Crystal  System  Method  Remark  Result
amorphous SiO2 with 4.1 OH per nm²  MoCl5 adsorbed on a full inhibitor layer of butyltrihydroxysilane (bound by Si(nBu)(OH)3 + H* → SiC4H11O2* + H2O; 2.8 per nm²), less one molecule per cell,, 1.45 nm² cell  transition-state theory on optB88-vdW//r²SCAN+rVV10  not checked against measurements; one patch of a glass that a learned potential made; the slab has a lower form; with estimated vibrations  Arrhenius Ea for molecular desorption at 400 °C 1.50 eV; log10 of the first-order rate constant for molecular desorption in s⁻¹ at 250 °C 4.2; log10 of the first-order rate constant for molecular desorption in s⁻¹ at 400 °C 7.4; log10 of the first-order rate constant for molecular desorption in s⁻¹ at 550 °C 9.5
bare Cu(111)  isopropanol adsorbed, 0.88 nm² cell  transition-state theory on optB88-vdW//r²SCAN+rVV10  not checked against measurements  Arrhenius Ea for molecular desorption at 250 °C 0.51 eV; log10 of the first-order rate constant for molecular desorption in s⁻¹ at 150 °C 10.1; log10 of the first-order rate constant for molecular desorption in s⁻¹ at 250 °C 11.3; log10 of the first-order rate constant for molecular desorption in s⁻¹ at 350 °C 12.1; log10 of the first-order rate constant for molecular desorption in s⁻¹ at 450 °C 12.6
amorphous Al2O3 with 7.2 OH per nm²  tetrakis(dimethylamido)hafnium adsorbed on a full inhibitor layer of (dimethylamino)trimethylsilane (bound by SiMe3(NMe2) + H* → SiC3H9* + C2H7N; 2.7 per nm²), less one molecule per cell,, 1.11 nm² cell  transition-state theory on ωB97M-V//r²SCAN+rVV10  not checked against measurements; one patch of a glass that a learned potential made; the slab has a lower form; with estimated vibrations  Arrhenius Ea for molecular desorption at 250 °C 1.06 eV; log10 of the first-order rate constant for molecular desorption in s⁻¹ at 150 °C 6.5; log10 of the first-order rate constant for molecular desorption in s⁻¹ at 250 °C 8.9; log10 of the first-order rate constant for molecular desorption in s⁻¹ at 350 °C 10.5
amorphous HfO2 with 6.7×10¹⁴ OH/cm²  tricarbonyl(trimethylenemethane)ruthenium adsorbed on a full inhibitor layer of butylphosphonic acid (bound by BuPO3H2 + OH* → PC4H10O3* + H2O; 3.3 per nm²), slab cell with a surface area of 1.19 nm²  transition-state theory on r²SCAN+rVV10  not checked against measurements; one patch of a glass that a learned potential made; with estimated vibrations  Arrhenius Ea for molecular desorption at 250 °C 0.47 eV; log10 of the pre-exponential for desorption of the adsorbed molecule without reaction, in s⁻¹, at 250 °C 17.6; log10 of the first-order rate constant for molecular desorption in s⁻¹ at 150 °C 11.9; log10 of the first-order rate constant for molecular desorption in s⁻¹ at 250 °C 13.0
clean Mo(110) surface  dicarbonyl(methylcyclopentadienyl)(nitrosyl)molybdenum adsorbed, slab cell with a surface area of 1.12 nm²  transition-state theory on r²SCAN+rVV10  the adsorbed molecule has a nearly broken bond  Arrhenius Ea for molecular desorption at 250 °C 6.85 eV; log10 of the pre-exponential for desorption of the adsorbed molecule without reaction, in s⁻¹, at 250 °C 21.5; log10 of the first-order rate constant for molecular desorption in s⁻¹ at 150 °C -60.1; log10 of the first-order rate constant for molecular desorption in s⁻¹ at 250 °C -44.5; log10 of the first-order rate constant for molecular desorption in s⁻¹ at 350 °C -33.9; log10 of the first-order rate constant for molecular desorption in s⁻¹ at 450 °C -26.3
bare Ru(0001)  tricarbonyl(trimethylenemethane)ruthenium adsorbed on a full inhibitor layer of isopropanol (bound by iPrOH → C3H7O* + ½ H2; 3.8 per nm²), less one molecule per cell,, 1.57 nm² cell  transition-state theory on r²SCAN+rVV10  not checked against measurements; the inhibitors move aside, over an unknown barrier; with estimated vibrations  Arrhenius Ea for molecular desorption at 250 °C 3.19 eV; log10 of the pre-exponential for desorption of the adsorbed molecule without reaction, in s⁻¹, at 250 °C 18.2; log10 of the first-order rate constant for molecular desorption in s⁻¹ at 150 °C -19.9; log10 of the first-order rate constant for molecular desorption in s⁻¹ at 250 °C -12.6; log10 of the first-order rate constant for molecular desorption in s⁻¹ at 350 °C -7.6
a-Si3N4 surface bearing 4.3 NH2 groups and 4.3 NH groups per nm²  H2 adsorbed on a full inhibitor layer of butanoic acid (bound by nPrCOOH + NH2* → C4H7O2* + NH3; 4.3 per nm²), slab cell with a surface area of 1.16 nm²  transition-state theory on optB88-vdW//r²SCAN+rVV10  r2SCAN+rVV10 missed its lab check on layers' densities and losses; one patch of a glass that a learned potential made; the slab has a lower form  Arrhenius Ea for molecular desorption at 250 °C 0.03 eV; log10 of the first-order rate constant for molecular desorption in s⁻¹ at 150 °C 12.4; log10 of the first-order rate constant for molecular desorption in s⁻¹ at 250 °C 12.4; log10 of the first-order rate constant for molecular desorption in s⁻¹ at 350 °C 12.5; log10 of the first-order rate constant for molecular desorption in s⁻¹ at 450 °C 12.5
clean Co(0001) surface  tetrakis(dimethylamido)titanium adsorbed, slab cell with a surface area of 0.84 nm²  transition-state theory on r²SCAN+rVV10  crowded by its periodic images  Arrhenius Ea for molecular desorption at 250 °C 2.17 eV; log10 of the pre-exponential for desorption of the adsorbed molecule without reaction, in s⁻¹, at 250 °C 22.5; log10 of the first-order rate constant for molecular desorption in s⁻¹ at 150 °C -3.3; log10 of the first-order rate constant for molecular desorption in s⁻¹ at 250 °C 1.6; log10 of the first-order rate constant for molecular desorption in s⁻¹ at 350 °C 5.0; log10 of the first-order rate constant for molecular desorption in s⁻¹ at 450 °C 7.4
TiN (100), bare  bis(ethylcyclopentadienyl)ruthenium adsorbed on a full inhibitor layer of HCOOH (bound by HCOOH → CHO2* + ½ H2; 5.6 per nm²), less one molecule per cell,, slab cell with a surface area of 1.78 nm²  transition-state theory on rev-vdW-DF2//r²SCAN+rVV10  not checked against measurements; with estimated vibrations  Arrhenius Ea for molecular desorption at 250 °C 0.66 eV; log10 of the first-order rate constant for molecular desorption in s⁻¹ at 150 °C 10.4; log10 of the first-order rate constant for molecular desorption in s⁻¹ at 250 °C 11.9; log10 of the first-order rate constant for molecular desorption in s⁻¹ at 350 °C 12.9
bare C54-TiSi2(001)  tetrakis(dimethylamido)hafnium adsorbed on a full inhibitor layer of butanal (bound by butanal → C4H7O* + H*; 3.8 per nm²), 1.57 nm² cell  transition-state theory on r²SCAN+rVV10  not checked against measurements; the inhibitors move aside, over an unknown barrier; the slab has a lower form; with estimated vibrations  Arrhenius Ea for molecular desorption at 250 °C 0.88 eV; log10 of the pre-exponential for desorption of the adsorbed molecule without reaction, in s⁻¹, at 250 °C 19.1; log10 of the first-order rate constant for molecular desorption in s⁻¹ at 150 °C 8.6; log10 of the first-order rate constant for molecular desorption in s⁻¹ at 250 °C 10.6; log10 of the first-order rate constant for molecular desorption in s⁻¹ at 350 °C 12.0
clean W(110) surface  MoCl5 adsorbed on a full inhibitor layer of trimethylamine (bound by NMe3 → C3H8N* + ½ H2; 3.4 per nm²), less one molecule per cell,, slab cell with a surface area of 1.48 nm²  transition-state theory on r²SCAN+rVV10  not checked against measurements; with estimated vibrations  Arrhenius Ea for molecular desorption at 400 °C 4.62 eV; log10 of the pre-exponential for desorption of the adsorbed molecule without reaction, in s⁻¹, at 400 °C 18.7; log10 of the first-order rate constant for molecular desorption in s⁻¹ at 250 °C -25.9; log10 of the first-order rate constant for molecular desorption in s⁻¹ at 400 °C -15.9; log10 of the first-order rate constant for molecular desorption in s⁻¹ at 550 °C -9.6
La2O3(0001) (hexagonal, hydroxylated, 10.0 OH/nm²)  (dimethylamino)trimethylsilane adsorbed, slab cell with a surface area of 1.20 nm²  transition-state theory on HSE06-D3(BJ)//r²SCAN+rVV10  not checked against measurements; the slab has a lower form; the surface has many forms, and lower ones may exist  Arrhenius Ea for molecular desorption at 250 °C 0.86 eV; log10 of the first-order rate constant for molecular desorption in s⁻¹ at 150 °C 7.8; log10 of the first-order rate constant for molecular desorption in s⁻¹ at 250 °C 9.7; log10 of the first-order rate constant for molecular desorption in s⁻¹ at 350 °C 11.1; log10 of the first-order rate constant for molecular desorption in s⁻¹ at 450 °C 12.0
amorphous WO3 with 4.1 × 10¹⁴ OH/cm² (model of W native oxide)  ethanol adsorbed, slab cell with a surface area of 1.46 nm²  transition-state theory on HSE06-D3(BJ)//r²SCAN+rVV10  not checked against measurements; one patch of a glass that a learned potential made  Arrhenius Ea for molecular desorption at 250 °C 0.75 eV; log10 of the first-order rate constant for molecular desorption in s⁻¹ at 150 °C 8.9; log10 of the first-order rate constant for molecular desorption in s⁻¹ at 250 °C 10.6; log10 of the first-order rate constant for molecular desorption in s⁻¹ at 350 °C 11.8; log10 of the first-order rate constant for molecular desorption in s⁻¹ at 450 °C 12.6
amorphous TiO2 with 4.1×10¹⁴ OH/cm²  MoCl5 adsorbed on a full inhibitor layer of butylphosphonic acid (bound by BuPO3H2 + OH* → PC4H10O3* + H2O; 3.4 per nm²), slab cell with a surface area of 1.46 nm²  transition-state theory on rev-vdW-DF2//r²SCAN+rVV10  not checked against measurements; one patch of a glass that a learned potential made; with estimated vibrations  Arrhenius Ea for molecular desorption at 400 °C 0.54 eV; log10 of the first-order rate constant for molecular desorption in s⁻¹ at 250 °C 11.3; log10 of the first-order rate constant for molecular desorption in s⁻¹ at 400 °C 12.5; log10 of the first-order rate constant for molecular desorption in s⁻¹ at 550 °C 13.2
amorphous Si2N2O surface terminated with 1.7 NH2, 3.4 OH and 3.4 NH groups per nm²  bis(ethylcyclopentadienyl)ruthenium adsorbed, slab cell with a surface area of 1.18 nm²  transition-state theory on ωB97M-V//r²SCAN+rVV10  not checked against measurements; one patch of a glass that a learned potential made; the slab has a lower form  Arrhenius Ea for molecular desorption at 250 °C 0.93 eV; log10 of the first-order rate constant for molecular desorption in s⁻¹ at 150 °C 6.3; log10 of the first-order rate constant for molecular desorption in s⁻¹ at 250 °C 8.4; log10 of the first-order rate constant for molecular desorption in s⁻¹ at 350 °C 9.9; log10 of the first-order rate constant for molecular desorption in s⁻¹ at 450 °C 10.9
AlN(0001), with NH2 on three in four of the top Al atoms and NH3 on the rest  RuO4 adsorbed, 1.00 nm² cell  transition-state theory on optB88-vdW//r²SCAN+rVV10  not checked against measurements; the polar slab has an unscreened field  Arrhenius Ea for molecular desorption at 250 °C 0.43 eV; log10 of the first-order rate constant for molecular desorption in s⁻¹ at 150 °C 10.0; log10 of the first-order rate constant for molecular desorption in s⁻¹ at 250 °C 11.0; log10 of the first-order rate constant for molecular desorption in s⁻¹ at 350 °C 11.6; log10 of the first-order rate constant for molecular desorption in s⁻¹ at 450 °C 12.1